{"compound": "Co3 Cu4(100) slab", "space_group": "I4mm, no. 107", "system": "3.7 Å thin film", "method": "DFT (r2SCAN)", "mean nearest-neighbor separation [Å]": 2.342, "extent of the slab's atomic coordinates along the surface normal [Å]": 3.437, "shortest nearest-neighbor distance [Å]": 2.055}
{"compound": "Ge2 S1 Te1(100) slab", "space_group": "P21/m, no. 11", "system": "5.8 Å thin film", "method": "HSEsol+SOC", "remark": "doubtful: the cell's symmetry or starting geometry may have kept it from a lower structure", "theoretical direct band gap [eV]": 1.335}
{"compound": "C1 N1 Sc4", "space_group": "C2/m, no. 12", "method": "DFT (PBEsol)", "Θ_D (elastic) [K]": 534.5}
{"compound": "Co1 Cu2 Pt2", "space_group": "R3m, no. 160", "method": "DFT (PBEsol)", "heat of formation [eV atom⁻¹]": -0.03}
{"compound": "Bi2O2BrI", "space_group": "P4mm", "system": "sheet, 1 layer", "method": "r2SCAN+D3(BJ)", "harmonic mean of the directional hole effective masses [m_0]": 0.458}
{"compound": "F1 Ni1 O2(110) slab", "space_group": "C2221, no. 20", "system": "4.0 Å thin film", "method": "DFT (PBEsol)", "DOS within ~0.2 eV of E_F [states/eV per atom]": 0.367, "spin polarisation near the Fermi level [%]": -11.58, "largest atomic spin magnetic moment [Bohr magnetons]": 0.755}
{"compound": "SrZnSb2", "space_group": "I4/mmm", "system": "(100) surface, 6.5 Å film", "method": "DFT (PBEsol)", "remark": "doubtful: the k-mesh, or the interpolation on it, may be too coarse", "workfunction [eV]": 3.88}
{"compound": "Ni2VPO7", "space_group": "Cm", "system": "neutral Ni vacancy, 33-atom cell", "method": "hybrid DFT (HSE06)", "theoretical largest energy gap near the Fermi level [eV]": 1.925, "theoretical energy of the lowest unoccupied state relative to the highest occupied state [eV]": 1.925, "total magnetic moment per cell [Bohr magnetons]": 8, "largest atomic spin magnetic moment [Bohr magnetons]": 1.774}
{"compound": "4H-PbI2", "space_group": "P63mc", "system": "sheet, 4 layers", "method": "r2SCAN+D3(BJ)", "IP [eV]": 6.48}
{"compound": "ZrSiS4", "space_group": "P2/m", "method": "rVV10", "volume per atom [Å^3/atom]": 21.0}
{"compound": "Ba1 Hf1 Se3(010) slab", "space_group": "Cmcm, no. 63", "system": "10.7 Å thin film", "method": "WC", "electron affinity χ [eV]": 4.07}
{"compound": "Ca1 Cl1 O2 Y1(010) slab", "space_group": "C2/m, no. 12", "system": "5.9 Å thin film", "method": "HISS", "theoretical band gap [eV]": 5.33}
{"compound": "epsilon-Fe2N-type W2C", "system": "Sc atom occupying a W lattice site, 1 in every 18 substituted", "method": "DFT (LDA)", "remark": "doubtful: it includes the strain energy of another functional's geometry", "substitution energy E_sub [eV]": -1.57}
{"compound": "Y3Ag3SnSe8", "space_group": "R-3m", "method": "DFT (LDA)", "theoretical largest energy gap near the Fermi level [eV]": 0.567, "theoretical energy of the lowest unoccupied state relative to the highest occupied state [eV]": 0.000}
{"compound": "In1 Pd1 Pt1(010) slab", "space_group": "C2/m, no. 12", "system": "6.2 Å thin film", "method": "DFT (r2SCAN)", "specific surface energy [J m⁻²]": 1.42}
{"compound": "NbC", "space_group": "P63/mmc", "system": "V substituting for Nb (site 1 of 2), 1 in 24", "method": "HISS", "DOS within ~0.4 eV of E_F [states/eV per atom]": 0.315}